Simulation summary

1. RuNi2Cu3 (space group Pm): HSE12s calculated band gap 0.0 eV
2. Cr2NiB2 (space group Immm, No. 71): DFT (r2SCAN) a-axis lattice constant 3.028 angstrom, b 4.349 angstrom, lattice constant c 6.583 angstrom
3. CoPt3(11-20) surface (space group R-3m, No. 166), 8.2 Å film: hybrid DFT (HSE06) vacuum work function 4.8 eV
4. Mg4Au5Al(101) surface (space group P4/mmm, No. 123), 12.7 Å film: HISS vacuum work function 3.9 eV
5. Ca3Au4Ge2 (space group C2/m): PET-OMAD-S (machine-learned potential) Voigt–Reuss–Hill shear modulus 27.76 GPa, Hill Young's modulus E_H 73.28 GPa, ν_H 0.320, v_L (polycrystal) 3.385 km s⁻¹, transverse elastic wave velocity in the polycrystal 1.743 km s⁻¹, θ_D^el 209.7 K
6. CrMn2Si(110) surface (space group Fm-3m, No. 225), 3.9 Å film: DFT (r2SCAN) (remark: doubtful) calculated band gap 0.0 eV
7. AgPd2AuO4 (space group P2/m, No. 10), Va(Pd)⁰ center (4-fold site), 24-atom cell: DFT (PBEsol) electronic DOS in a window of about ±0.4 eV centered on the Fermi energy 0.463 states/eV per atom
8. Pd2AuBi(110) surface (space group Fm-3m, No. 225), 7.0 Å film: PET-OMat-S (machine-learned potential) specific surface energy 0.7 J/m2
9. SrMg2As2(10-11) surface (space group P-3m1, No. 164), 10.1 Å film: rSCAN ionization potential (IP) 4.1 eV
10. Ag2TeS2Se (space group Cmc2_1, No. 36): MS1 (remark: doubtful: it includes the strain energy of another functional's geometry) ΔE_f 0.0 eV/atom
11. Sc2CrC2 (space group C2/m), (001) surface, 22.0 Å film: DFT (r2SCAN) vacuum work function 3.2 eV
12. CsZnAs (space group P-6m2), (11-20) surface, 10.6 Å film: HISS+SOC EA 1.9 eV
13. Fe3RhPd2(100) surface (space group Cmmm, No. 65), 7.5 Å film: DFT (r2SCAN) net magnetic moment μ 1.9 μ_B/atom
14. Zr2Ti3CrN6 (space group Amm2), neutral N vacancy (site 3 of 6), 24-atom cell, from the pure elements: MACE-MPA-0 (machine-learned potential) E_f 2.8 eV
15. Mn2FeAl (space group Fm-3m): DFT (PBEsol) (remark: not the ground state) electronic DOS in a window of about ±0.4 eV centered on the Fermi energy 1.124 states/eV per atom, spin polarisation near the Fermi level 27.41 %, maximum site-projected spin moment 2.446 Bohr magnetons
16. SnGe14C (space group P3m1, No. 156), C(i)⁰ center, 48-atom cell, from the pure elements: BEEF-vdW (remark: doubtful: it includes the strain energy of another functional's geometry) E_f 0.2 eV
17. YLuGe2O7 (space group C2): DFT (PBEsol) Voigt–Reuss–Hill shear modulus 47.70 GPa, Hill Young's modulus E_H 127.5 GPa, largest normal-mode wavenumber at the simulation cell's Brillouin-zone center 909.6 cm-1, Lu2Ge2O7–Y2Ge2O7 mixing energy (C2/m endmembers as reference) -2.509 meV atom⁻¹, ν_H 0.337, v_L (polycrystal) 5.819 km s⁻¹
18. MgSn4ZnO6 (space group Cm, No. 8), two-dimensional crystal, 2 layers: HISS (remark: doubtful) direction-averaged hole mass m_h (harmonic mean) 1.391 mₑ
19. Zn4STe3 (space group Cm, No. 8), Al(Zn) center (site 4 of 4), 6.25% Al: hybrid DFT (HSE06) calculated largest gap near E_F 1.592 eV, calculated E_gap (HOMO-LUMO) 0.000 eV
20. Ba2SiSe3S (space group P21): hybrid DFT (HSE06) calculated band gap 3.6 eV
21. MgLaPd2Zn (space group I-4m2, No. 119), Va(Mg)⁰ center, 25-atom cell, from the pure elements: DFT (PBEsol) E_f 1.6 eV
22. V2MoCr (space group Fm-3m, No. 225): MACE-MPA-0 (machine-learned potential) mean atomic volume 13 Å³ per atom
23. Nb2Co12P7 (space group P-6), neutral Co-on-P antisite (next to 9 Co), 42-atom cell, from the pure elements: DFT (PBEsol) E_f 3.1 eV
24. Cr5B6 (space group Cmmm, No. 65), Ni(Cr) center (site 2 of 3), 1 in 20: MACE-MPA-0 (machine-learned potential) substitution energy E_sub 1.3 eV